{"compound": "O_i near the a-ZrO2/a-Al2O3 interface", "system": "amorphous ZrO2 layer, 3.2 Å away from interface 2, bonded to 2 oxygen when the charge is +2 and to 3 zirconium when it is -2", "method": "HISS", "remark": "one site in one model; its depth differs with its charge; the same calculation in HSE06 missed its lab check", "E(+2/+1) − EV, with EV of amorphous ZrO2 [eV]": 1.48}